crystal, system, method, remark, Arrhenius Ea of the reaction from the adsorbed state at 250 °C [eV], log10(A / s⁻¹) for the reaction from the adsorbed state at 250 °C, log10 of the forward rate constant from the adsorbed state (s⁻¹) at 250 °C, log10 of the back-reaction rate constant in s⁻¹ at 250 °C, log10 γ (γ = reaction probability per collision) at 250 °C
"methylated amorphous SiO2 (a model of SiOCH), with 2.8 Si-CH3 and 1.4 OH per nm²", "reaction O-H* + HfCl4 → O-HfCl3* + HCl, 1.45 nm² cell, gas at 10 Pa", transition-state theory on r2SCAN+rVV10, this method missed its lab check on sticking probabilities; one patch of a glass that a learned potential made; the slab may have a lower form, 0.56, 12.4, 7.0, 9.4, -1.4
amorphous Si3N4 with 4.3 NH2 and 4.3 NH per nm², "reaction N-H* + HfCp2Me2 → N-Hf(C5H5)2Me* + CH4 (HfCp2Me2 = bis(cyclopentadienyl)dimethylhafnium), 1.16 nm² cell, gas at 10 Pa", transition-state theory on r2SCAN+rVV10, this method missed its lab check on sticking probabilities; its edge-sharing tetrahedra may be unusually reactive; one patch of a glass that a learned potential made; the slab has a lower form, 0.86, 10.8, 2.5, -8.9, -7.9